Computed values

When gaseous IrF2 is calculated with ωB97M(2)//PBE0-D3(BJ), the broken-symmetry (BS) doublet energy referenced to the quartet is 38.2 kJ/mol.
When gaseous WOF is calculated with ωB97M(2)//PBE0-D3(BJ), the energy of the broken-symmetry doublet relative to the quartet is 48.4 kJ/mol.
We ran ωB97M-V//PBE0-D3(BJ) on gaseous IrF6 and found that its broken-symmetry (BS) doublet energy referenced to the quartet is 51.6 kJ/mol.
We ran ωB97M-V//PBE0-D3(BJ) on gaseous NbI2 and found that its broken-symmetry (BS) doublet energy referenced to the quartet is 48.2 kJ/mol.
When gaseous CoCl2(NHMe2) is calculated with PBE0-D3(BJ), the broken-symmetry (BS) doublet energy referenced to the quartet is 72.4 kJ/mol.
When gaseous TiCl is calculated with r2SCAN-D4//PBE0-D3(BJ), the broken-symmetry (BS) doublet energy referenced to the quartet is 54.4 kJ/mol.
We ran ωB97M(2)//PBE0-D3(BJ) on gaseous TaF2 (remark: a ground state's spin is unsure) and found that its broken-symmetry (BS) doublet energy referenced to the quartet is 17.1 kJ/mol.
We ran ωB97M-V//PBE0-D3(BJ) on gaseous CoCl2(py) (py: pyridine) and found that its broken-symmetry (BS) doublet energy referenced to the quartet is 83.2 kJ/mol.
When gaseous Ti(OH) is calculated with ωB97M(2)//PBE0-D3(BJ) (remark: a ground state's spin is unsure), the broken-symmetry (BS) doublet energy referenced to the quartet is 10.5 kJ/mol.
When gaseous Co(mmp)2 (mmp: 1-methoxy-2-methyl-2-propoxo) is calculated with ωB97M-V//PBE0-D3(BJ) (remark: a ground state's spin is unsure), the broken-symmetry (BS) doublet energy referenced to the quartet is 19.4 kJ/mol.
When gaseous MoOBr is calculated with ωB97M-V//PBE0-D3(BJ), the energy of the broken-symmetry doublet relative to the quartet is 35.7 kJ/mol.
When gaseous RuI is calculated with PBE0-D3(BJ) (remark: spin-orbit coupling is treated only roughly), the broken-symmetry (BS) doublet energy referenced to the quartet is 65.6 kJ/mol.
When gaseous CoCl2(CO) is calculated with PBE0-D3(BJ) (remark: a ground state's spin is unsure), the broken-symmetry (BS) doublet energy referenced to the quartet is 42.5 kJ/mol.